Calculations on the reaction Ru(dmpd)* + H2 → RuH(dmpd)* + H* (with that H on an atom that held the fragment) on amorphous HfO2 with 6.7 OH per nm², carrying the product of O-H* + Ru(dmpd)2 → O-Ru(dmpd)* + Hdmpd (1.19 nm² cell) with r2SCAN+rVV10 (remark: one patch of a glass that a learned potential made; the precursor's own reaction is doubtful) yield an atoms-in-molecules (AIM) charge of the reacting O atom at the transition state of -1.29 e and an atoms-in-molecules (AIM) charge of the reacting Ru atom at the transition state of 0.83 e.